Compound  Functional  Result
Rh (001) bonded to Li2SiO3 (100) (lithium metasilicate type)  r2SCAN+rVV10  spacing 2.19 Å
ZrN (100) on a BaNb4O6 (001) substrate  r2SCAN+rVV10  work of separation 1.46 J/m²; shortest distance across 2.28 Å; contact potential -1.00 eV
BaSnO3 (110) with an AuI (001) overlayer, fit 3  r2SCAN+rVV10 with HSE06 band edges  valence offset (film less substrate) 2.31 eV; conduction offset (film less substrate) 1.83 eV
Al0.875Ga0.125P0.6875Sb0.3125/In0.1875Al0.125Ga0.6875As0.0625P0.9375 heterojunction, coherently strained to (001)-oriented AlAs0.4375P0.5625  HSE06 + SOC  electron barrier from the first layer into the second 0.375 eV; hole barrier from the first layer into the second 0.551 eV; theoretical first layer's gap 1.21 eV; theoretical second layer's gap 2.13 eV